Computed values

PBEsol run on monoclinic ordered MgSn0.5Si0.5N2 (Pm) finished: MgSiN2–MgSnN2 mixing energy (P3m1 endmembers as reference) = -5.863 meV per atom